r²SCAN predicts that an H atom (of a hydroxyl; nearest O at 0.993 and 1.76 Å; its O has In at 2.24 Å (which has 6 O), In at 2.39 Å (5 O), In at 2.44 Å (6 O)) at interstitial H (charge -1; as a hydroxyl; nearest metals In at 2.5 Å, In at 2.7 Å, Zn at 2.8 Å, Zn at 2.8 Å and In at 2.9 Å) in amorphous indium gallium zinc oxide with an atomic ratio of In:Ga:Zn = 2:1:1 (remark: such values missed their lab check, which had only other elements; a learned potential made the glass; the structure isn't a minimum in HSE06; metals trap two of the electrons, and in HSE06 such forms are almost never as stable as charge +1; includes a lasting rearrangement of the glass) has a ²H quadrupole coupling constant C_Q of 0.210 MHz and an asymmetry parameter of the nuclear quadrupole interaction of 0.03. RPBE on rescaled r2SCAN geometries gives interstitial F (F(i)) diffusion in tetragonal iridium oxide (IrO2) [P42/mnm, tetragonal] (remark: not checked against measurements) an activation energy for migration along [001] neglecting zero-point energy of 0.30 eV and a ZPE-corrected migration barrier in the [001] direction (ZPE from r2SCAN) of 0.27 eV. r2SCAN+rVV10 gives a surface Ru atom (bonded to H, O and 9 Ru, and to B of the adsorbate; 1.0 Å below the adsorbate-free surface's top heavy atom; one of 2 alike) beside reacted B2H6 (split into B2H5 (on Ru) and H (on Ru)) on (2×2)-O/Ru(0001) (0.25 ML, hcp hollow) (adsorbate coverage of 0.99 per nm²) (remark: other products may be lower) a length of the Ru–H bond of 1.74 angstrom, a length of the Ru–O bond of 2.04 angstrom, a min. Ru-Ru bond distance of 2.56 angstrom, an upper end of the Ru–Ru bond-length range of 2.88 angstrom and a ruthenium–boron bond distance to the adsorbate of 2.32 angstrom. TASK predicts that W on Ga's site near the interface of amorphous Al2O3 on amorphous InGaZnO4 (0.5 Å into the amorphous InGaZnO4 from interface 1) (remark: one site in one model; one charge is only metastable; the glass itself may hold the carrier; includes a wider rearrangement of the stack; the same calculation in HSE06 missed its lab check) has a trap energy ET − EV for the +3/+2 transition, with respect to the a-InGaZnO4 valence band of 3.14 eV. LC-ωPBE-D3(BJ)/SMD//B3LYP-D4 with no outer waters predicts that the aqueous conversion of [Ce(HO2)(H2O)7]³⁺ (distorted capped square antiprismatic, singlet, ligand bound by 1 O and 1 OH, protonated at coordinated O) to [Ce(HO2)(H2O)8]³⁺ (bicapped square antiprismatic, singlet, ligand bound by 1 O and 1 OH, protonated at coordinated O) (balanced by liquid water; ligand, in any protonation state: peroxide) (remark: not checked against measurements) has a standard ΔG at 25 °C of 25.6 kJ/mol. r2SCAN+rVV10 on r2SCAN geometries predicts that cleavage fracture on (0001) planes in trigonal silica (SiO2) [P3121, trigonal] (alpha-quartz lattice, cleavage through a 0.54 Å gap between atomic planes, exposing oxygen on both faces) (remark: not checked against measurements; may depend on the slab's thickness; the slab may have begun to change phase, so it may depend on the thickness) has a Griffith work of fracture after relaxation in a 1×1 in-plane cell (both fracture surfaces together) of 1.422 J m-2. GGA-PBEsol predicts that Y-substituted wurtzite GaN (16.7% cation-site substitution) ((0001) film, -2% epitaxial strain, one Ga40Y8N48 SQS supercell, single-domain state) (remark: not checked against measurements) has a stiffness matrix element C11 of 292 GPa, a stiffness matrix element C12 of 145 GPa, a stiffness matrix element C13 of 118 GPa, a stiffness matrix element C33 of 304 GPa and a stiffness matrix element C44 of 64 GPa. GGA-PBEsol predicts that a single Ru adatom at a close-packed step of Rh(100) (remark: functionals disagree on its spin) has a minimum Rh distance at the step's foot of 2.46 angstrom, an adatom Bader charge at the step's foot of 0.18 e and a Hirshfeld spin moment, absolute value, at the step's foot of 0.57 Bohr magnetons. a collision-limit estimate on ωB97M-V//PBE0-D3(BJ) gives the gas-phase reaction AsH2Me → AsH2 + Me (remark: not checked against measurements) a log10 of an upper bound on the high-pressure rate constant in s⁻¹ at 200 °C of -11.1, a log10 of an upper bound on the high-pressure rate constant in s⁻¹ at 300 °C of -6.0 and a log10 of an upper bound on the high-pressure rate constant in s⁻¹ at 400 °C of -2.5. r2SCAN on HSE06 geometries predicts that the N–F complex (N(C)–F(C)) in 4H-silicon carbide [P63mc, hexagonal] (4H polytype, charge +1, spin 1/2, on the hexagonal site of C and the quasi-cubic site of C, about C1 symmetry, nucleus: C with 4 Si at 1.88 to 1.91 Å, 4.87 Å from the atom with the most spin) (remark: this charge is never the stable one) has a N↑ − N↓ in the atom's Voronoi cell of 0.034 electrons. transition-state theory on r2SCAN+rVV10 predicts that the reaction [C5H9O2]* + Mo(CO)6 → [C5H9O2]Mo(CO)5* + CO at a full inhibitor layer of pivalic acid (bound by tBuCOOH + NH2* → C5H9O2* + NH3; 3.4 per nm²) on a-Si3N4 surface bearing 4.3 NH2 groups and 4.3 NH groups per nm² (surface cell area 1.16 nm², p = 10 Pa) (remark: not checked against measurements; from a constrained structure, not a true saddle; its edge-sharing tetrahedra may be unusually reactive; one patch of a glass that a learned potential made; the slab has a lower form; with estimated vibrations) has an Arrhenius activation energy referenced to the adsorbed state at 250 °C of 1.70 eV, a log10 of the frequency factor for reaction of the adsorbed molecule in s⁻¹ at 250 °C of 12.2, a log10 of the first-order rate constant for reaction of the adsorbed species, in s⁻¹, at 250 °C of -4.1, a log10 of the backward rate constant (s⁻¹) at 250 °C of 12.5 and a base-10 logarithm of the reactive sticking coefficient, 250 °C of -18.1. rev-vdW-DF2 gives the band of the bend of GeH bonded to two Ge and Si (2 modes per cell) at the reacting site before the step Si-H* + Hf(NMe2)4 → Si-Hf(NMe2)3* + HNMe2 on H-saturated Si0.5Ge0.5(100)-(2×1) with one H per dimerized surface atom (cell area 1.2 nm²) (remark: one random arrangement of the alloy) a harmonic vibrational frequency (intensity-weighted average) of 523 cm-1. RPBE//rev-vdW-DF2 predicts that the dissociation of adsorbed Si2H6 into adsorbed SiH3SiH2 and H on Ni/Si-terminated NiSi(111) at a preadsorbed Si coverage of 2.6 nm⁻² (surface cell area 1.16 nm²) (remark: not checked against measurements) has a reaction energy relative to isolated adsorbed species, without coadsorbate interactions of -0.80 eV. r²SCAN gives a Ga atom (bonded to 5 O at 1.88 to 2.02 Å) (the higher in coupling of 2 such) in amorphous In-Ga oxide (In:Ga = 1:5) (defect-free, quenched sample 2) (remark: such values missed their lab check; a learned potential made the glass) a C_Q(⁷¹Ga) of 22.3 MHz and an asymmetry parameter of the nuclear quadrupole interaction of 0.31. PBEsol ΔSCF on r2SCAN+rVV10 geometries gives an F atom (bonded to Ta of the surface; F-surface Ta 1.91 Å; one of 2 alike) of reacted NF3 (split into N (on Ta) and 3 × F (on Ta)) on bare cubic TaN(100), distorted (coverage 0.65 per nm²) (remark: not checked against measurements; the thin slab distorts; the surface is metastable, as it has a lower form; the slab is probably too thin, so it may be 0.4 eV off; other products may be lower) a ΔBE(F 1s) vs. F bonded to N in NF3(g) (adsorbate-free surface work function Φ added) of -7.16 eV. PBEsol ΔSCF on r2SCAN+rVV10 geometries predicts that an F atom (in a molecule with no bond to the surface; bonded to Cl; 2.0 Å above the adsorbate-free surface's top heavy atom) of intact adsorbed ClF3 on clean surface of InGaZnO4 in the amorphous phase (adsorbate coverage of 0.86 per nm²) (remark: not checked against measurements; one small patch, and a learned potential made the glass; partly dissociated, with a bond stretched by over 18%; at best metastable, as a reacted form is lower; less sure, as electrons probably drifted into a level that the hole pulls down; a charge-transfer final state, so the main line may lie higher) has a F 1s XPS chemical shift with respect to the F atom of gas-phase ClF3 that is bound to Cl and lies 1.61 Å from its non-hydrogen neighbour of -4.00 eV. PBE0-D3(BJ)//ωB97X-D3(BJ) predicts that the gas-phase dissociative ionization e⁻ + W(O)Me2 → WMe2 + O⁺ + 2 e⁻ (remark: not checked against measurements; a ground state's spin is unsure) has a thermochemical threshold at 0 K of 21.28 eV. RPBE//rev-vdW-DF2 predicts that the reaction CH3C(O)NCH* + O* → CH3C(O)NC* + OH* on Co(0001) (remark: not checked against measurements) has a reaction energy relative to isolated adsorbed species, without coadsorbate interactions of -0.20 eV. ωB97X-D3(BJ) gives gaseous In(HCOO) a net dipole moment of 1.42 D. scalar-relativistic PBE0 gives a pair of neutral Co and Re atoms in vacuum (CM-frame energies, classical scattering off the repulsive wall of the lowest electronic state found) (remark: not checked against measurements) a momentum-transfer cross section at 100 eV of 3.93 Å², a momentum-transfer cross section at 300 eV of 2.62 Å², a momentum-transfer cross section at 1000 eV of 1.55 Å² and a momentum-transfer cross section at 3000 eV of 0.874 Å². harmonic transition-state theory on RPBE//rev-vdW-DF2 predicts that the reaction CH2CCH* → CH2C* + CH* on Si/Ti-terminated C54-TiSi2(131) (axes a < b < c) (remark: a much lower path may exist) has a log₁₀ of the forward rate constant kf (s⁻¹) at 200 °C of 2.4, a log₁₀ of the forward rate constant kf (s⁻¹) at 300 °C of 4.4, a log₁₀ of the forward rate constant kf (s⁻¹) at 400 °C of 5.7 and a log10 of the site-normalized backward rate constant in s⁻¹ at unit coverages, 300 °C of 4.1. r2SCAN+rVV10 predicts that the reaction Si(nPr)(OMe)3 → C6H15O3Si* + H* (by C-H scission; Si(nPr)(OMe)3 = trimethoxy(propyl)silane) on bare Cu(111) (1.48 nm² cell) (remark: not checked against measurements) has an adsorbed-product state energy with respect to the isolated reactants (with annealing of the surface) of -0.72 eV. transition-state theory on r2SCAN+rVV10 gives the etch step (*Si)(*SiH)2SiH + NH3(g) → (*SiH)2SiH(NH2) + *SiH (NH3 breaking the Si-Si back bond) on Si(110), with one H on each top Si atom (1.25 nm² cell) (remark: this method missed its lab check on barriers) a log10 reaction rate (s⁻¹ per free site, from gas, 1 Torr, 25 °C) of -13.1, a log10 reaction rate (s⁻¹ per free site, from gas, 1 Torr, 250 °C) of -6.5, a log10 reaction rate (s⁻¹ per free site, from gas, 1 Torr, 600 °C) of -2.9 and a log10 of the rate constant in s⁻¹ for reaction from the adsorbed state at 25 °C of -7.5. CCSD(T)//ωB97X-D3(BJ) gives the gas-phase dissociative ionization e⁻ + GaH2(NH3) → GaH2⁺ + NH3 + 2 e⁻ (remark: not checked against measurements) a thermochemical threshold at 0 K of 7.70 eV. r2SCAN+rVV10 gives the reaction [C4H4N]* + Hf(NMe2)4 → NMe2* + [C4H4N]Hf(NMe2)3 (Hf(NMe2)4 = tetrakis(dimethylamido)hafnium) at a full inhibitor layer of pyrrole (bound by pyrrole + OH* → C4H4N* + H2O; 3.3 per nm²), less one molecule per cell, on amorphous HfO2 with 6.7 OH per nm² (1.19 nm² cell) (remark: not checked against measurements; from a constrained structure, not a true saddle; one patch of a glass that a learned potential made; the products lie above the transition state) a saddle-point energy relative to the isolated reactants of -0.54 eV. r2SCAN + Boltzmann transport with a constant relaxation time predicts that Ga [Cmce] (r2SCAN structure, axes a < c < b) (remark: this method missed its lab check on Hall coefficients for a constant mean free path; a component's sign depends on the scattering that is assumed; so anisotropic that a polycrystal's value can lie far from the mean) has an ordinary RH at 295 K (H ∥ a, low-field limit, negative if electron-like) of -5.49 ×10⁻¹⁰ m³/C, a weak-field ordinary Hall coefficient at 295 K with the magnetic field along the b axis of -1.21 ×10⁻¹⁰ m³/C, a low-field ordinary Hall coefficient RH at 295 K for B ∥ c of -6.10 ×10⁻¹⁰ m³/C and a directional mean of the ordinary Hall coefficient for ωcτ ≪ 1 at 295 K (RH < 0 for electrons) of -4.27 ×10⁻¹⁰ m³/C. HSE predicts that Na_ad on free-standing ML 2H-MoS2 (remark: depends on the cell's size; not checked against measurements) has a formation energy for charge state q = 0, with μ_Na from body-centered cubic Na of -0.18 eV. ωB97X-D3(BJ) predicts that gaseous GeI (name: iodogermylidyne radical) has a Hirshfeld atomic charge of Ge of 0.14 e, a Hirshfeld atomic charge of I of -0.14 e, a Hirshfeld ρs(Ge) of 0.88 and a Hirshfeld ρs(I) of 0.12. ωB97M-V//ωB97X-D3(BJ) gives the gas-phase dissociation OsOCl⁻ → OsO⁻ + Cl (remark: not checked against measurements; spin-contaminated) an energy change on dissociation at 0 K of 4.83 eV. ωB97M-V/C-PCM//B3LYP-D4 predicts that F⁻-assisted hydrolysis of the Si–N bond in the silicon nitride cluster model SiF3-NHSiH3 in aqueous solution (1 M etchant, 3 more waters treated explicitly, associative channel, distinct from the lowest-lying path found) (remark: this method missed its lab check; ωB97M-V's Si-N barriers are far below those from measured etch rates) has a Gibbs energy of activation at 25 °C taken as the largest increase from the reactants or any preceding minimum of 31.0 kJ/mol. r2SCAN+rVV10 on rescaled rev-vdW-DF2 geometries gives the Al-terminated RuAl(100) slab with one Ge atom substituted for Al in its uppermost atomic plane (remark: the same calculation in rev-vdW-DF2 missed its lab check on pure metals) a formation energy of substitutional Ge on the Al site (referenced to the elemental solids) of 0.64 eV and a ΔE_seg (this site minus the equivalent site at 5.8 Å depth) of 0.17 eV. transition-state theory on r2SCAN+rVV10 gives the etch step *NbBr + *Br → NbBr2(g) (the Nb is an adatom, and takes Br from the terrace) on Nb(110) with a terrace Br density of 0.8 per nm² (1.23 nm² surface cell) (remark: not checked against measurements; the products lie above the transition state) a log10 of the barrier-crossing rate constant in s⁻¹ at 25 °C of 5.8, a log10 of the barrier-crossing rate constant in s⁻¹ at 250 °C of 8.8 and a log10 of the barrier-crossing rate constant in s⁻¹ at 600 °C of 10.4.